DFT results

| crystal | symmetry | system | functional | remark | result | lab value |
|---|---|---|---|---|---|---|
| titania | Pna2<sub>1</sub> | [010] axis strained by +2%, remaining dimensions unchanged | PBEsol | - | lowest Γ-point phonon frequency excluding acoustic modes (imaginary reported as negative) 56.75 1/cm; one-third of the trace of the high-frequency dielectric tensor 3.225; direction-averaged n(0) 1.796 | unstrained TiO2 (anatase, I41/amd): refractive index 2.6 (at 589 nm, single listed index); unstrained TiO2 (rutile, P42/mnm): electronic permittivity 7.37 (weighted mean over directions) |
| Cd3Hg3Se2Te4 | Cm | +2.4% uniaxial strain along [010] | PBEsol | - | lowest Γ-point phonon frequency excluding acoustic modes (imaginary reported as negative) 20.06 1/cm | - |
| Al<sub>4</sub>Sn | I4/m | - | PBEsol | - | lowest Γ-point phonon frequency excluding acoustic modes (imaginary reported as negative) 112.5 1/cm | - |
| InSnF<sub>5</sub> | Immm | -1.5% isotropic strain within the (001) plane | r²SCAN | - | lowest Γ-point phonon frequency excluding acoustic modes (imaginary reported as negative) -25.69 1/cm; one-third of the trace of the high-frequency dielectric tensor 2.638; direction-averaged n(0) 1.624 | - |
| Ti<sub>3</sub>ZnC | Pm-3m | - | SG4 | - | lowest Γ-point phonon frequency excluding acoustic modes (imaginary reported as negative) 164.2 1/cm | - |
| RuRhPtAl<sub>3</sub> | Amm2 | -1.5% isotropic strain within the (001) plane | r²SCAN | - | lowest Γ-point phonon frequency excluding acoustic modes (imaginary reported as negative) 114.4 1/cm | - |
| TaTiAu8 | Cmmm | - | PET-OMAD-S (machine-learned potential) | - | lowest Γ-point phonon frequency excluding acoustic modes (imaginary reported as negative) 54.97 1/cm | - |
| InAl4P5 | R3m | - | Hartree-Fock | - | lowest Γ-point phonon frequency excluding acoustic modes (imaginary reported as negative) 65.82 1/cm | - |
| Li3LaSb2 | P-3m1 | on the lattice of Li3LaBi2 | r²SCAN | - | lowest Γ-point phonon frequency excluding acoustic modes (imaginary reported as negative) 81.05 1/cm | - |
| Sc<sub>2</sub>In<sub>2</sub>AlN<sub>5</sub> | R-3m | - | r²SCAN | - | lowest Γ-point phonon frequency excluding acoustic modes (imaginary reported as negative) 96.35 1/cm; mean κ<sub>lat</sub> (T = 300 K) 7.837 W m⁻¹ K⁻¹; in-plane (⊥ c) lattice thermal conductivity at 300 K 8.641 W m⁻¹ K⁻¹; lattice thermal conductivity κ<sub>L</sub> along c at 300 K 6.228 W m⁻¹ K⁻¹; orientation-averaged phonon thermal conductivity at 300 K for isotopically pure material 7.843 W m⁻¹ K⁻¹ | - |
| PtSi | P4/nmm | - | HSEsol+SOC | - | lowest Γ-point phonon frequency excluding acoustic modes (imaginary reported as negative) 113.2 1/cm | - |
| CsRbGe2F6 | Pm | - | HSE06 | - | lowest Γ-point phonon frequency excluding acoustic modes (imaginary reported as negative) 36.71 1/cm | - |
| tungstic oxide | Pbcn | at p = 12 GPa | PBEsol | - | lowest Γ-point phonon frequency excluding acoustic modes (imaginary reported as negative) -106.5 1/cm | - |
| antiperovskite Mg<sub>3</sub>NBi | - | at p = 5 GPa | PBEsol | - | lowest Γ-point phonon frequency excluding acoustic modes (imaginary reported as negative) 155.2 1/cm; mean κ<sub>lat</sub> (T = 300 K) 8.472 W m⁻¹ K⁻¹; orientation-averaged phonon thermal conductivity at 300 K for isotopically pure material 8.695 W m⁻¹ K⁻¹ | - |
| Hf2In2N | R-3m | at 8 GPa | PET-OMAD-S (machine-learned potential) | - | lowest Γ-point phonon frequency excluding acoustic modes (imaginary reported as negative) 66.29 1/cm | - |
| W<sub>3</sub>S<sub>8</sub>O | Cmmm | at p = 4 GPa | GFN1-xTB (tight binding) | - | lowest Γ-point phonon frequency excluding acoustic modes (imaginary reported as negative) -496.3 1/cm | - |
| niobium monoarsenide | I4<sub>1</sub>md | +2.4% isotropic strain within the (100) plane | rev-vdW-DF2 | - | lowest Γ-point phonon frequency excluding acoustic modes (imaginary reported as negative) 137.0 1/cm | - |
| Ca<sub>2</sub>SnSe<sub>3</sub> | P-3m1 | - | PET-OMAD-S (machine-learned potential) | - | lowest Γ-point phonon frequency excluding acoustic modes (imaginary reported as negative) 60.00 1/cm; mean κ<sub>lat</sub> (T = 300 K) 2.276 W m⁻¹ K⁻¹; in-plane (⊥ c) lattice thermal conductivity at 300 K 2.374 W m⁻¹ K⁻¹; lattice thermal conductivity κ<sub>L</sub> along c at 300 K 2.081 W m⁻¹ K⁻¹; orientation-averaged phonon thermal conductivity at 300 K for isotopically pure material 2.314 W m⁻¹ K⁻¹ | - |
| YMn₂In | R3m | - | r²SCAN | doubtful: it relaxed to a cell whose proportions differ from the given one's by over 8% | lowest Γ-point phonon frequency excluding acoustic modes (imaginary reported as negative) 72.18 1/cm | - |
| TiHfZr<sub>2</sub> | Cmmm | - | PBEsol | - | lowest Γ-point phonon frequency excluding acoustic modes (imaginary reported as negative) 58.36 1/cm; electron-phonon coupling constant λ 1.480; mean free path l<sub>e</sub> of conduction electrons at 300 K 1.556 nm | - |
| LaYMn<sub>2</sub>Co<sub>2</sub>Sb<sub>4</sub> | C222 | - | MACE-MPA-0 (machine-learned potential) | doubtful: it relaxed to a cell whose proportions differ from the given one's by over 8% | lowest Γ-point phonon frequency excluding acoustic modes (imaginary reported as negative) 31.97 1/cm | - |
| Ga5AlN4As2 | P3m1 | - | r²SCAN | - | lowest Γ-point phonon frequency excluding acoustic modes (imaginary reported as negative) 43.61 1/cm | - |
| TiNb<sub>2</sub>Si<sub>2</sub>C<sub>5</sub> | R3m | - | r²SCAN | - | lowest Γ-point phonon frequency excluding acoustic modes (imaginary reported as negative) 67.88 1/cm | - |
| Li<sub>2</sub>TlPBr<sub>6</sub> | R-3 | - | PET-OMat-S (machine-learned potential) | - | lowest Γ-point phonon frequency excluding acoustic modes (imaginary reported as negative) 22.15 1/cm | - |